Computed values

ordered Hf0.5Zr0.5Al2 (F-43m), tungsten at the zirconium position, 1-in-4 replacement
functional: r2SCAN
DOS near EF (about ±0.4 eV): 0.389 states/eV per atom

Ru3Ba2O10 (P-1), neutral hydrogen interstitial, cell size N_atoms = 30
functional: PBEsol
DOS near EF (about ±0.4 eV): 0.537 states/eV per atom